Cs3Rb5O4 [Cm] by PBEsol → mean separation ⟨d⟩ between cesium and its 3 closest neighbors 2.812 Å, mean separation ⟨d⟩ between rubidium and its 3 closest neighbors 2.730 Å